Simulation summary

compound, space group, system, method, result
Zr2Nb2Cr6CoNi, P2/m, -, DFT (r2SCAN), density 7.889 g/cm³; mean distance to the nearest neighbour 2.527 Å; lattice constant a 5.030 Å; lattice constant b 4.808 Å; lattice constant c 6.960 Å; β of the conventional cell 93.90 °
Fe5Pt4Ni4, I4/m, at 8 GPa, DFT (r2SCAN), net magnetic moment 1.48 μB/atom